Calculated properties

formula; space group; method; calculated band gap [eV]
Ba3Hf2Se7; I4/mmm; PBEsol; 0.2